Within r²SCAN, Ti diffusion along the Σ13 (31-40)[0001] symmetric tilt grain boundary in hcp Ru (remark: this method missed its lab check) is found to have an Ea along [0001], with any defect formation energy included of 3.13 eV and an Ea along [5-720], with any defect formation energy included of 3.28 eV. perovskite BaTiO3 with 2 N for O and 1 O vacancy in 8 formula units (lowest arrangement found, stress-free, space group P1, pseudocubic axes a ≤ b ≤ c) was studied in r2SCAN+rVV10 (remark: this method missed its lab check; the cell is polar, so this may be a frozen ferroelectric's response), where its ω_soft (E ∥ a) equals 84 1/cm, its b-axis soft-mode frequency equals 177 1/cm, its frequency of the soft mode polarized along c equals 163 1/cm, its relative weight of the soft mode in the phonon part of the permittivity (E ∥ a) equals 0.31, its fractional soft-mode contribution to ε_ion along b equals 0.22 and its soft-mode fraction of the ionic dielectric constant along c equals 0.14.